According to r2SCAN with spin–orbit coupling, conduction electrons in vacancy-ordered double perovskite Cs2PtCl6 has a Seebeck coefficient at 600 K and a carrier concentration of 1e+18 cm⁻³ of -660 μV/K, a Seebeck coefficient at 600 K and a carrier concentration of 1e+19 cm⁻³ of -462 μV/K, a Seebeck coefficient at 600 K and a carrier concentration of 1e+20 cm⁻³ of -267 μV/K and a Seebeck coefficient at 600 K and a carrier concentration of 1e+21 cm⁻³ of -96 μV/K.
At the HSE06 with spin–orbit coupling level, holes in MgBeSe2 (space group I-42d) shows a Seebeck coefficient at 600 K and a carrier concentration of 1e+18 cm⁻³ of 640 μV/K, a Seebeck coefficient at 600 K and a carrier concentration of 1e+19 cm⁻³ of 443 μV/K, a Seebeck coefficient at 600 K and a carrier concentration of 1e+20 cm⁻³ of 254 μV/K and a Seebeck coefficient at 600 K and a carrier concentration of 1e+21 cm⁻³ of 105 μV/K.
At the HSE06 with spin–orbit coupling level, holes in LaInTeO6 (space group P312) shows a Seebeck coefficient at 600 K and a carrier concentration of 1e+18 cm⁻³ of 839 μV/K, a Seebeck coefficient at 600 K and a carrier concentration of 1e+19 cm⁻³ of 641 μV/K, a Seebeck coefficient at 600 K and a carrier concentration of 1e+20 cm⁻³ of 443 μV/K and a Seebeck coefficient at 600 K and a carrier concentration of 1e+21 cm⁻³ of 247 μV/K.
According to r2SCAN with spin–orbit coupling, electrons in Ca3SiO (space group Pnma) (remark: The undoped crystal's own electrons and holes change the coefficient by 10 μV/K or more up to 10¹⁸ per cm³ at 600 K and up to 10¹⁹ at 900 K, and the second set's often at heavier doping and lower temperature too. Those values, of which some even have their sign reversed, hang on the gap, and on giving electrons and holes the same relaxation time. r2SCAN usually makes a gap too narrow. HSE06 gives these bands a gap of 0.62 eV) has a Seebeck coefficient at 600 K and a carrier concentration of 1e+18 cm⁻³ of -184 μV/K, a Seebeck coefficient at 600 K and a carrier concentration of 1e+19 cm⁻³ of -258 μV/K and a Seebeck coefficient at 600 K and a carrier concentration of 1e+20 cm⁻³ of -112 μV/K.
At the r2SCAN with spin–orbit coupling level, holes in the valence band of IrBiAs (space group #14) (remark: The undoped crystal's own electrons and holes change the coefficient by 10 μV/K or more up to 10¹⁸ per cm³ at 300 K, up to 10²⁰ at 600 K and up to 10²⁰ at 900 K, and the second set's often at heavier doping and lower temperature too. Those values hang on the gap, and on giving electrons and holes the same relaxation time. r2SCAN usually makes a gap too narrow. HSE06 gives these bands a gap of 0.35 eV) shows a Seebeck coefficient at 600 K and a carrier concentration of 1e+18 cm⁻³ of 42 μV/K, a Seebeck coefficient at 600 K and a carrier concentration of 1e+19 cm⁻³ of 125 μV/K, a Seebeck coefficient at 600 K and a carrier concentration of 1e+20 cm⁻³ of 205 μV/K and a Seebeck coefficient at 600 K and a carrier concentration of 1e+21 cm⁻³ of 88 μV/K.
According to r2SCAN with spin–orbit coupling, holes in the valence band of SbO2F (space group #9) (remark: The holes are so heavy that they may hop rather than move in bands, which the calculation assumes) has a Seebeck coefficient at 600 K and a carrier concentration of 1e+18 cm⁻³ of 864 μV/K, a Seebeck coefficient at 600 K and a carrier concentration of 1e+19 cm⁻³ of 665 μV/K, a Seebeck coefficient at 600 K and a carrier concentration of 1e+20 cm⁻³ of 467 μV/K and a Seebeck coefficient at 600 K and a carrier concentration of 1e+21 cm⁻³ of 272 μV/K.
At the HSE06 with spin–orbit coupling level, conduction electrons in AgHg2GaS4 (space group #121) shows a Seebeck coefficient at 600 K and a carrier concentration of 1e+18 cm⁻³ of -326 μV/K, a Seebeck coefficient at 600 K and a carrier concentration of 1e+19 cm⁻³ of -149 μV/K and a Seebeck coefficient at 600 K and a carrier concentration of 1e+20 cm⁻³ of -47 μV/K.
At the r2SCAN with spin–orbit coupling level, holes in cubic K2LiAlF6 (space group Fm-3m) shows a Seebeck coefficient at 600 K and a carrier concentration of 1e+18 cm⁻³ of 869 μV/K, a Seebeck coefficient at 600 K and a carrier concentration of 1e+19 cm⁻³ of 671 μV/K, a Seebeck coefficient at 600 K and a carrier concentration of 1e+20 cm⁻³ of 472 μV/K and a Seebeck coefficient at 600 K and a carrier concentration of 1e+21 cm⁻³ of 273 μV/K.
According to r2SCAN with spin–orbit coupling, holes in the valence band of Ag2MgSiSe3S (space group #8) has a Seebeck coefficient at 600 K and a carrier concentration of 1e+18 cm⁻³ of 686 μV/K, a Seebeck coefficient at 600 K and a carrier concentration of 1e+19 cm⁻³ of 488 μV/K, a Seebeck coefficient at 600 K and a carrier concentration of 1e+20 cm⁻³ of 294 μV/K and a Seebeck coefficient at 600 K and a carrier concentration of 1e+21 cm⁻³ of 124 μV/K.
At the r2SCAN with spin–orbit coupling level, conduction electrons in HgCd4S5 (space group #160) shows a Seebeck coefficient at 600 K and a carrier concentration of 1e+18 cm⁻³ of -326 μV/K, a Seebeck coefficient at 600 K and a carrier concentration of 1e+19 cm⁻³ of -149 μV/K and a Seebeck coefficient at 600 K and a carrier concentration of 1e+20 cm⁻³ of -45 μV/K.
At the r2SCAN with spin–orbit coupling level, holes in the valence band of BaZr4(PO4)6 (space group #148) (remark: The holes are so heavy that they may hop rather than move in bands, which the calculation assumes) shows a Seebeck coefficient at 600 K and a carrier concentration of 1e+18 cm⁻³ of 831 μV/K, a Seebeck coefficient at 600 K and a carrier concentration of 1e+19 cm⁻³ of 633 μV/K, a Seebeck coefficient at 600 K and a carrier concentration of 1e+20 cm⁻³ of 434 μV/K and a Seebeck coefficient at 600 K and a carrier concentration of 1e+21 cm⁻³ of 235 μV/K.
According to r2SCAN with spin–orbit coupling, conduction electrons in Ga3PTe3 (space group #8) (remark: The undoped crystal's own electrons and holes change the coefficient by 10 μV/K or more up to 10¹⁸ per cm³ at 300 K, up to 10¹⁹ at 600 K and up to 10²⁰ at 900 K, and the second set's often at heavier doping and lower temperature too. Those values hang on the gap, and on giving electrons and holes the same relaxation time. r2SCAN usually makes a gap too narrow. HSE06 gives these bands a gap of 0.38 eV) has a Seebeck coefficient at 600 K and a carrier concentration of 1e+18 cm⁻³ of -89 μV/K, a Seebeck coefficient at 600 K and a carrier concentration of 1e+19 cm⁻³ of -135 μV/K, a Seebeck coefficient at 600 K and a carrier concentration of 1e+20 cm⁻³ of -144 μV/K and a Seebeck coefficient at 600 K and a carrier concentration of 1e+21 cm⁻³ of -52 μV/K.